Calculated properties

MnRhZn2 in #225 was studied in r2SCAN, where its log moment slope with log volume equals 0.49 and its hydrostatic bulk modulus equals 146 GPa.
Hf4AgZn in #123 was studied in r2SCAN, where its states at the Fermi level per eV per atom of its element (Hf 5d) equals 0.55, its states at the Fermi level per eV per atom of its element (Ag 4d) equals 0.044 and its states at the Fermi level per eV per atom of its element (Zn 3d) equals 0.013.
ZrAg4 in I4/m was studied in r2SCAN, where its mean Bader charge (Zr) equals 1.59 e and its mean Bader charge (Ag) equals -0.40 e.
double perovskite CaFeTi2O6 was studied in r2SCAN+U, where its net magnetic moment equals 0.40 μB/atom.